First-principles data

According to DFT-LDA, WTa3N4 in P-3m1 (in the unit cell of WMo3N4) has a density of states within about 0.2 eV of the Fermi energy of 0.222 states/eV per atom.

According to DFT (PBE), Ir2ZnSi2 in P-3m1 has a cell parameter a of 4.009 Å, a ρ_calc of 11.07 g/cm^3, an average nearest-neighbor distance of 2.423 Å, a shortest Ir nearest-neighbour distance of 2.385 Å and a longest Ir bond length in the first coordination shell of 2.575 Å.

At the DFT-LDA level, Pb4SeTe3 in R-3m ((0001) plane strained biaxially by -1.2%) shows a ΔE vs. the undeformed cell of 2.002 meV per atom and an average of the two in-plane principal stresses (tension taken as positive) of -0.849 GPa.

At the r2SCAN meta-GGA level, MnO2 in P4_2nm (-0.5% strain applied along the [110] axis) shows a total magnetic moment per atom of 0.00 μB per atom.

According to DFT (PBE), GaAlPSb in R3m (-1.5% biaxial strain in the (10-10) plane) has a calculated band gap of 0.30 eV.

At the HSE06@PBE level, As2Se3 in P2_1/c shows a calculated band gap of 1.59 eV. In the lab, it shows a band gap of 1.8 eV.

At the DFT-LDA level, a two-dimensional crystal of ScTeCl (+1% uniaxial strain along the shortest lattice vector) shows a calculated band gap of 1.94 eV.

According to DFT (PBEsol), Cr4VN5 in R-3m (remark: doubtful) has an E_form of -0.65 eV/atom.

According to PET-OMat-S (machine-learned potential), Pt4BC in I4/mmm has an atomic volume of 13.1 Å³/atom.

According to r2SCAN meta-GGA, L10 NiCu has a frequency of the lowest Γ-point optical mode (negative values denote imaginary frequencies) of 198.1 cm⁻¹.

At the DFT-LDA level, AlBN2 in Pmma (pressure: 1.5 GPa) shows an average electron effective mass of 0.53 m_0.

According to PBE+D3(BJ), Al3B3N4P2 in Amm2 has an atomic volume of 13.5 Å³/atom.

At the DFT (PBE) level, LiNbSe3 in C2/m shows an atomic volume of 23.1 Å³/atom.

According to DFT (PBEsol), Pb3Ti2SiO9 in P4/mmm has a calculated band gap of 1.15 eV.

According to DFT (PBEsol), MnTaO2Se2 in Cmmm has an E_form of -1.32 eV/atom.

According to DFT (PBEsol), a sheet of MgP2SnS6 (+0.8% biaxial strain in its plane) has an E_vac − E_CBM of 3.93 eV.

According to DFT (PBE), ZrTiSi2 in P2_1/m ((100) plane strained biaxially by -1.5%) has a calculated band gap of 0.00 eV.

According to DFT-LDA, Co2ReGa in Fm-3m has a density of states within about 0.2 eV of the Fermi energy of 1.750 states/eV per atom, a ⟨vF⟩ of 1.658 10⁵ m/s, a spin polarization near the Fermi level of -22.55 % and a maximum site-projected spin moment of 0.798 Bohr magnetons.

At the MS2 level, HfTaSnS6 in P3m1 (remark: doubtful: it includes the strain energy of another functional's geometry) shows an E_form of -1.05 eV/atom.

At the Stillinger-Weber (force field) level, Cd3Zn2S3Se2 in Cm shows a K0 of 68 GPa.

At the SevenNet-l3i5 (machine-learned potential) level, As2SiO5 in Cmc2_1 shows a K0 of 56 GPa.

According to PET-MAD-S 1.6 (machine-learned potential), CdZnO2 in P3m1 ((0001) plane strained biaxially by +4.5%) has a frequency of the lowest Γ-point optical mode (negative values denote imaginary frequencies) of 77.85 cm⁻¹.

At the DFT (PBE) level, KNaH2Se2 in Pm shows a mean first-shell distance ⟨R⟩ for the Se site of 1.488 Å.

At the RPBE+U level, hexagonal ZnTe in P6_3mc shows a static relative permittivity of 11.2. In experiments on ZnTe (zincblende), the static permittivity is 10.1 (clamped).